Computed values

According to r2SCAN, V2RuN (P63/mmc) (remark: metallic, and in good metals electrons carry most of the heat) has a K/μ of 2.02, a speed of longitudinal sound waves of 7.69 km/s, a shear-wave speed cs of 4.20 km/s, a Debye velocity of 4.68 km/s, a ΘD of 625 K and a minimum lattice thermal conductivity κ_min of 1.8 W/m-K.

According to r2SCAN, Ba2Ag3Sn5 (P-4m2) has a hyperbolic window width of 0.00 eV and a mean imaginary dielectric constant ε₂ due to interband transitions at wavelengths of 800 to 2500 nm of 31.

At the r2SCAN level, Sc4Rh2PdZn (R-3m) shows a lightness (L*) of 71, an a* of 2, a CIELAB b* (+ yellow, − blue) of 14 and a chroma C* of 14.

According to r2SCAN + SOC, Ba2Y(CO3)2F3 (Pbcn) has a spin-splitting energy ΔE (VB) of 0.00 meV, a linear spin-splitting coefficient for holes of 0.00 eV Å, a spin-splitting energy ΔE (CB) of 0.00 meV and a conduction-band spin-splitting coefficient α of 0.00 eV Å.